crystal  symmetry  case  theory  remark  maximum zone-center phonon frequency (no LO-TO splitting) [cm⁻¹]
rhombohedral intermetallic LaPd2Al  R-3m, no. 166  -  PET-OMAD-S (machine-learned potential)  without LO-TO splitting  274
monoclinic NaO3 (sodium oxide)  P21, no. 4  -  r²SCAN  without LO-TO splitting  1083
orthorhombic PbCd3SeTe3  Pmm2, no. 25  -  PBEsol  without LO-TO splitting  164
rhombohedral BaCdO2 (barium cadmium oxide)  R-3m, no. 166  -  PBEsol  without LO-TO splitting  408
Ba4PbO5  I4  +3% biaxial strain in the (001) plane  PBEsol  without LO-TO splitting  362
tetragonal CuInSnTe4 (copper indium tin telluride)  I-4, no. 82  -  MACE-MPA-0 (machine-learned potential)  without LO-TO splitting  173
trigonal BaAl2Si2O8  P-3, no. 147  -  r²SCAN  without LO-TO splitting  1177
BaSrS2O8  R-3  -  HSE06  without LO-TO splitting  1198
trigonal Zr2SnSe3Te3  P3m1, no. 156  fixed Zr2TiSe3Te3 cell  r²SCAN+rVV10  without LO-TO splitting  257
trigonal SnInAsSe  P3m1, no. 156  -  PET-OMAD-S+D3(BJ) (machine-learned potential)  without LO-TO splitting  225
tetragonal intermetallic Ta3Ni  P4/mmm, no. 123  -  HSE06  without LO-TO splitting  172
tetragonal intermetallic NbRh  P4/mmm, no. 123  sheared by +2.4% between the [100] and [001] axes  CHGNet 0.3.0 (machine-learned potential)  without LO-TO splitting  148
Sr2Sc2O2S3  C2/m  -  r²SCAN  without LO-TO splitting  683
hexagonal YVN2 (yttrium vanadium nitride)  P63/mmc, no. 194  -  PET-OMat-S (machine-learned potential)  without LO-TO splitting  662
tetragonal Cs2KZrOH5  I4mm, no. 107  -  SevenNet-l3i5 (machine-learned potential)  without LO-TO splitting  1469
cubic BaSr3O4 (barium strontium oxide)  Pm-3m, no. 221  (001) in-plane biaxial strain of -1%  r²SCAN  without LO-TO splitting  315